DFT results

Task: estimate the PBEsol result for a (001)-oriented surface of karrooite (magnesium dititanate) (10.1-Å-thick slab).
Answer: electron affinity (EA) 4.14 eV